First-principles data

* PtPdSi₂ [Pmc2₁, No. 26]: PET-OMat-S (machine-learned potential) ΔH_f -0.60 eV per atom